N substituting for C (site 7 of 8) in 24R-SiC (space group R3m) (12.5% N) was studied in GFN1-xTB (tight binding), where its computed largest gap near EF equals 1.470 eV and its computed energy gap between occupied and unoccupied states equals 0.000 eV. When undoped SiC (24R, R3m) is measured, the band gap is 2.73 eV (indirect, exciton energy gap, free-exciton binding energy not added, low temperature, optical absorption and luminescence).